crystal  symmetry  system  functional  result
AuCr2CoO4  C2/m  -  MACE-MPA-0 (machine-learned potential)  G_VRH 43.54 GPa; E_VRH 118.3 GPa
HfSnS4  Cmmm  at 0.5 GPa  GGA-PBEsol  volume 22.5 Å³ per atom
ordered Sn0.75Ge0.25Se  Pm  (001) in-plane biaxial strain of +0.5%  optB88-vdW  calculated energy band gap 0.77 eV
Hf2Zr2C3N  R-3m  (0001) in-plane biaxial strain of -1%  r²SCAN  density of electronic states g(E) within roughly 0.2 eV on either side of the Fermi level 0.142 states/eV per atom; energy relative to the unstrained structure 4.731 meV atom⁻¹; average of the two in-plane principal stresses (tension taken as positive) -5.908 GPa